| formula | space group | system | functional | remark | energy of formation [eV] |
|---|---|---|---|---|---|
| CaPb₂SnTe₄ | P2/m, monoclinic | neutral Sn on the Te site (next to 1 Ca, 3 Pb and 2 Sn), 32-atom supercell, referenced to the pure elements | N12 | doubtful: it includes the strain energy of another functional's geometry | 2.17 |
| N₂TiW | P3m1, trigonal | neutral W-site vacancy (site 1 of 2), 32-atom supercell, referenced to the pure elements | DFT (PBEsol) | - | 1.39 |
| CuSc₄Zr | P4/mmm, tetragonal | neutral Sc-site vacancy (12-fold site), 24-atom supercell, referenced to the pure elements | r2SCAN+rVV10 | - | 2.27 |
| Hf₃Se₆Te₄Zr₂ | P3m1, trigonal | neutral Zr-site vacancy (site 2 of 2), 45-atom supercell, referenced to the pure elements | rVV10 | doubtful | 4.25 |
| S₈SnZr₄ | R3̄m, rhombohedral | neutral S self-interstitial, 26-atom supercell, referenced to the pure elements | DFT (r2SCAN) | - | 0.97 |
| AgAu₅Sb | P4/mmm, tetragonal | neutral Sb-site vacancy, 28-atom supercell, referenced to the pure elements | DFT (r2SCAN) | - | 0.83 |
| As₅GaIn₇Sb₃ | Pm, monoclinic | neutral As on the Sb site (site 2 of 3), 32-atom supercell, referenced to the pure elements | DFT (PBEsol) | - | -0.28 |
| PdRh₂Zn₃ | P4/mmm, tetragonal | neutral interstitial H atom, 24-atom supercell, referenced to the pure elements | GAM | doubtful: it includes the strain energy of another functional's geometry | 0.73 |
| Ge4Si11C | Cm | neutral H interstitial, 32-atom cell, from the pure elements | DFT (PBEsol) | - | -0.44 |
| I₄MgV | - | neutral I-site vacancy (next to 2 Mg and 1 V) in a sheet, 36-atom supercell, referenced to the pure elements | DFT (PBEsol) | - | 3.23 |
| ordered Cd₀.₅Hg₀.₅Se | I4̄2d, tetragonal | neutral Cd self-interstitial, 32-atom supercell, referenced to the pure elements | optB86b-vdW | doubtful: it includes the strain energy of another functional's geometry | 0.90 |
| YPt3P | I4mm | neutral Y-on-Pt antisite (12-fold site), 25-atom cell, from the pure elements | r2SCAN-L | doubtful: it includes the strain energy of another functional's geometry | 0.07 |
| HS₂Ta | R3m, rhombohedral | neutral H self-interstitial, 28-atom supercell, referenced to the pure elements | r2SCAN+D3(BJ) | - | 2.05 |
| ordered Cd₀.₈₇₅Zn₀.₁₂₅S | Imm2, orthorhombic | neutral interstitial Li atom, 32-atom supercell, referenced to the pure elements | WC | doubtful: it includes the strain energy of another functional's geometry | -0.94 |
| HfCrCo | Amm2 | neutral Hf vacancy (next to 5 Co, 7 Cr and 4 Hf), 36-atom cell, from the pure elements | DFT (PBEsol) | - | 3.66 |
| WMo3Ru12 | P-6m2 | neutral Mo-on-Ru antisite (next to 3 Mo, 8 Ru and 1 W), 48-atom cell, from the pure elements | DFT (r2SCAN) | - | 0.58 |
| Cu₂Fe₂La₃Si₄ | Immm, orthorhombic | neutral interstitial B atom, 33-atom supercell, referenced to the pure elements | hybrid DFT (HSE06) | doubtful: it includes the strain energy of another functional's geometry | 1.60 |
| Cd₃Mg₃S₅Se | Pm, monoclinic | neutral Cd-site vacancy (next to 3 S and 1 Se), 24-atom supercell, referenced to the pure elements | DFT-LDA | doubtful: it includes the strain energy of another functional's geometry | 4.12 |
| Al₂HfPd₈ | Immm, orthorhombic | neutral Hf self-interstitial, 33-atom supercell, referenced to the pure elements | PET-OMAD-S (machine-learned potential) | - | -1.64 |
| Zr2AuAl3 | R-3m | neutral Al vacancy, 48-atom cell, from the pure elements | PET-OMAD-S (machine-learned potential) | - | 2.33 |
| Al₆AsSb₅ | Cm, monoclinic | neutral As on the Sb site (site 5 of 5), 48-atom supercell, referenced to the pure elements | DFT (r2SCAN) | - | -0.53 |
| BiIn₂SbTe₄ | P2/m, monoclinic | neutral Sb-site vacancy, 32-atom supercell, referenced to the pure elements | PET-OMat-S (machine-learned potential) | - | 0.24 |
| GaNiV | I4mm, tetragonal | neutral vanadium on the Ni site, 27-atom supercell, referenced to the pure elements | DFT (r2SCAN) | doubtful | 0.79 |
| Bi₂Hf₆Si | P31m, trigonal | neutral Hf-site vacancy (11-fold site), 27-atom supercell, referenced to the pure elements | PET-MAD-S 1.6 (machine-learned potential) | - | 1.84 |